Calculations on BaAg2SiTe2Se2 (C2) with r²SCAN+rVV10 and r²SCAN (remark: signs depend on the cell's orientation) yield a piezoelectric tensor component e34 of -0.04 C/m² and a piezoelectric tensor component e36 of -0.30 C/m².

With r²SCAN+U and HSE06, we obtain for Fe1 H2 K1 O6 P2 (P6_3mc) an effective e33 along the optimum direction of 0.37 C/m², a maximum d33 over all directions of 8.8 pC/N, a highest shear-mode piezoelectric charge coefficient of 15.9 pC/N, a hydrostatic d coefficient magnitude of 7.4 pC/N, a maximum longitudinal piezoelectric voltage coefficient g33* of 160 mV m/N and a (k_t²)_max of 5.6 %.

With r2SCAN, we obtain for Ga2 P2 Sr1 (R-3m) an electronic dielectric constant of 10.7, a lattice contribution to the static dielectric constant of 5.32, a refractive index of 3.28, a refractive index anisotropy (Δn) of 0.142, a sub-bandgap reflectance of 0.283 and a high-frequency polarizability α∞ of 20.4 Å³ per formula unit.

With r2SCAN, we obtain for Bi1 O7 Ti8 (Cmmm) a dν/dP of the highest-wavenumber mode of 4.6 cm-1/GPa, a −∂ln ν/∂ln V for the topmost phonon mode of 1.33 and a bulk modulus B of 164 GPa.

With HSE06, we obtain for Li8N2Te (I41md) an electronic dielectric constant of 5.40, a refractive index of 2.32, a refractive index anisotropy (Δn) of 0.003, a sub-bandgap reflectance of 0.159 and a high-frequency polarizability α∞ of 18.6 Å³ per formula unit.

Calculations on conduction-band electrons in Bi3 In1 O16 Ta4 (P1) with HSE06 + SOC yield a S at carrier concentration 1e+18 cm⁻³ and T = 600 K of -699 μV K⁻¹, a S at carrier concentration 1e+19 cm⁻³ and T = 600 K of -501 μV K⁻¹, a S at carrier concentration 1e+20 cm⁻³ and T = 600 K of -303 μV K⁻¹ and a S at carrier concentration 1e+21 cm⁻³ and T = 600 K of -110 μV K⁻¹.

Calculations on In2 Se1 Te1 (P-6m2) with r²SCAN+rVV10 yield a dν/dP of the highest-wavenumber mode of 4.9 cm-1/GPa, a −∂ln ν/∂ln V for the topmost phonon mode of 0.53, a smallest Gruneisen parameter of phonon modes at 50 cm-1 and above of 0.4 and a bulk modulus B of 23 GPa.

With r2SCAN, we obtain for Sr2Pd3CuGe4 (P-4m2) a highest phonon energy ħω_max of 25 meV.

Calculations on conduction-band electrons in cubic PbZrO3 with r²SCAN + SOC yield a maximum power factor per unit relaxation time (PF/τ) at 300 K of 7.3 ×10¹⁰ W/(m K² s), a maximum power factor per unit relaxation time (PF/τ) at 600 K of 20 ×10¹⁰ W/(m K² s) and a maximum power factor per unit relaxation time (PF/τ) at 900 K of 35 ×10¹⁰ W/(m K² s).

Calculations on Se1 Sn1 (I4/m) (at 300 K) with r²SCAN+rVV10 yield a third-order force as a percentage of the second-order force for classical thermal displacements of 22, a percent of heat-carrying phonon scattering due to four-phonon processes of 26 and a percentage of κ_lat carried by phonon coherences of 6.

Calculations on the 3d core orbital of selenium in Cu1 Sc5 Se8 (F-43m) (reference: 2H-NbSe2, in space group 194) with r2SCAN yield a VBM-referenced binding energy (BE) of 53.27 eV, a core-electron binding energy shift (ΔCEBE) of 0.17 eV, an initial-state component of the XPS chemical shift of -0.54 eV and a screening correction to the initial-state core-level shift of 0.71 eV.

With r2SCAN, we obtain for Sr3RuO6 (R-3) a phonon contribution to the Helmholtz free energy (T = 50 K) of 54 meV/atom, a phonon contribution to the Helmholtz free energy (T = 100 K) of 52 meV/atom, a phonon contribution to the Helmholtz free energy (T = 200 K) of 41 meV/atom, a phonon contribution to the Helmholtz free energy (T = 298 K) of 21 meV/atom, a phonon contribution to the Helmholtz free energy (T = 600 K) of -78 meV/atom and a phonon contribution to the Helmholtz free energy (T = 1000 K) of -267 meV/atom.

Calculations on Cd2 Mg1 S3 (Cmc2_1) with r2SCAN (remark: signs depend on the cell's orientation) yield a second-order NLO tensor element d33 of 8.25 pm/V, a second-order NLO tensor element d32 of -4.37 pm/V and a second-order NLO tensor element d31 of -3.93 pm/V.

With PBEsol on HSE06 bands + SOC, we obtain for positive charge carriers (holes) in Al3 As4 Ga1 (P-43m) a total DOS mass md* at T = 300 K of 0.85 m_e, an effective density of states (300 K) of 2.0 ×10¹⁹ per cm³, a model-predicted Seebeck coefficient α at a doping level of 1e18 cm⁻³ and T = 300 K of 420 μV K⁻¹, a PF_max (model, 300 K) of 19 μW/(cm K²), an electronic dielectric constant of 8.80 and a static dielectric constant ε0 of 10.8.

With r2SCAN, we obtain for Be1 Cd1 S2 (Pmc2_1) a spontaneous polarization of 65.5 μC cm⁻², a ferroelectric switching barrier (upper bound) of 221 meV/atom, an upper limit on the depth of the polar energy well of 221 meV/atom, an upper limit of the intrinsic coercive field of 42.6 MV/cm and an E_nonpolar − E_polar of 221 meV/atom.

With r²SCAN+U, we obtain for Ag1 F3 Ni1 (Cmcm) an Ag RMS displacement per axis at 298 K of 0.117 Å, a Ni RMS displacement per axis at 298 K of 0.088 Å and a F RMS displacement per axis at 298 K of 0.110 Å.

Calculations on vacancy-ordered double perovskite Cs2HfI6 with r²SCAN+rVV10 (remark: without LO-TO splitting) yield an ω_max(Γ) of 154 1/cm.

With r²SCAN+rVV10 and r²SCAN, we obtain for Hg1 Te2 Zn1 (P-4m2) an average high-frequency dielectric constant ε∞ of 10.44.

Calculations on Li1 O7 P2 Sc1 (P2_1) with r2SCAN (remark: signs depend on the cell's orientation) yield a piezoelectric tensor component e34 of 0.08 C/m² and a piezoelectric tensor component e36 of -0.08 C/m².

Calculations on FeB-type YNi with r2SCAN yield a resistivity at 300 K with current parallel to a of 29 μΩ-cm, a ρ (I ∥ b) at 300 K of 28 μΩ-cm and a c-axis resistivity at 300 K of 59 μΩ-cm.

With r²SCAN and r²SCAN+rVV10, we obtain for Mo3 S6 Se2 W1 (P-6m2) a refractive index n⊥ for polarisation normal to c of 3.845 and a nc of 2.442.

Calculations on Ca2HfTiO6 (P21/c) (at 600 K) with r2SCAN yield a frequency at 50% cumulative lattice thermal conductivity of 75 1/cm and a frequency at 90% cumulative lattice thermal conductivity of 284 1/cm.

Calculations on Cr1 O9 V3 (C2/c) with r²SCAN+U (remark: without LO-TO splitting) yield an ω_max(Γ) of 1018 1/cm.

With r2SCAN, we obtain for Cu2 O4 Sr1 (I4_1/a) a low-frequency dielectric constant of 11.